First-principles data

| Crystal | Space group | Case | lab value | Method | Result |
|---|---|---|---|---|---|
| yttrium orthoaluminate | R-3c, #167 | - | YAlO3 (Pnma): density = 5.37 g/cm³ (298 K, Ce-activated) | GGA-PBEsol | lattice constant a 5.257 Å; lattice constant c 12.60 Å; density 5.417 g/cm³; mean distance to the nearest neighbour 1.956 Å; shortest distance from Y to its first shell of neighbours 2.230 Å; longest distance from Y to its first shell of neighbours 2.230 Å |
| Pb2MnNbO6 | P21/m | - | - | PBE+U | lattice constant a 5.819 Å; lattice constant b 7.990 Å; lattice constant c 5.825 Å; β of the conventional cell 95.20 ° |
| NbZr2N3 | I4/mmm, #139 | - | - | GGA-PBE | lattice constant a 3.204 Å; lattice constant c 13.66 Å; density 7.515 g/cm³; mean distance to the nearest neighbour 2.236 Å; shortest distance from Nb to its first shell of neighbours 2.266 Å; longest distance from Nb to its first shell of neighbours 2.294 Å |
| W3Ta | Cmmm, #65 | - | - | GGA-PBEsol | lattice constant a 3.176 Å; lattice constant b 4.505 Å; lattice constant c 8.982 Å; density 18.93 g/cm³; mean distance to the nearest neighbour 2.725 Å |
| Sr2NaSiI | P4mm, #99 | - | - | GGA-PBEsol | lattice constant a 6.077 Å; lattice constant c 5.688 Å; density 2.792 g/cm³; mean distance to the nearest neighbour 3.018 Å; shortest distance from Sr to its first shell of neighbours 3.060 Å; longest distance from Sr to its first shell of neighbours 3.413 Å |
| ordered Ba0.5Sr0.5Ga2Te4 | C2, #5 | +1.5% strain applied along the [001] axis | - | GGA-PBEsol | lattice constant a 10.62 Å; lattice constant b 8.239 Å; lattice constant c 10.78 Å; density 5.511 g/cm³; mean distance to the nearest neighbour 2.760 Å; shortest distance from Ga to its first shell of neighbours 2.642 Å |
| Al6N5P | P3m1, #156 | (0001) in-plane biaxial strain of -1% | - | GGA-PBEsol | lattice constant a 3.172 Å; lattice constant c 15.96 Å; density 3.140 g/cm³; mean distance to the nearest neighbour 1.930 Å; shortest distance from Al to its first shell of neighbours 1.901 Å; longest distance from Al to its first shell of neighbours 1.918 Å |
| PdPBr | P2_12_12_1, #19 | (100) in-plane biaxial strain of -1.5% | - | GGA-PBE | lattice constant a 5.828 Å; lattice constant b 6.628 Å; lattice constant c 6.648 Å; density 5.621 g/cm³; mean distance to the nearest neighbour 2.329 Å; shortest distance from Pd to its first shell of neighbours 2.319 Å |
| ordered Ge0.125Si0.875 | Amm2, #38 | P = 6 GPa | - | GGA-PBEsol | lattice constant a 3.789 Å; lattice constant b 7.575 Å; lattice constant c 10.70 Å; density 2.911 g/cm³; mean distance to the nearest neighbour 2.312 Å; shortest distance from Si to its first shell of neighbours 2.304 Å |
| Ba2ZrSnO6 | P4/mmm | - | - | GGA-PBEsol | lattice constant a 4.175 Å; lattice constant c 8.278 Å; density 6.682 g/cm³; mean distance to the nearest neighbour 2.243 Å |
| 2H-tin disulfide | P-3m1, #164 | - | a = 3.645 Å (CdI2 type (C6)), density = 4.5 g/cm³ (288 to 298 K) | PBE+D3(BJ) | lattice constant a 3.671 Å; lattice constant c 5.797 Å; density 4.486 g/cm³; mean distance to the nearest neighbour 2.585 Å; shortest distance from Sn to its first shell of neighbours 2.585 Å; longest distance from Sn to its first shell of neighbours 2.585 Å |
| ordered Ga0.5Al0.5P | P-4m2, #115 | (001) in-plane biaxial strain of +2% | - | GGA-PBE | lattice constant a 3.973 Å; lattice constant c 5.400 Å; density 3.091 g/cm³; mean distance to the nearest neighbour 2.399 Å; shortest distance from P to its first shell of neighbours 2.396 Å; longest distance from P to its first shell of neighbours 2.408 Å |